DFT results

1. gallium bismuth oxide GaBiO4 (space group Cmmm): HSE06 calculated band gap 1.1 eV
2. Ca-Au-Zn compound Ca2AuZn3 (space group R-3m): r2SCAN-L calculated band gap 0.0 eV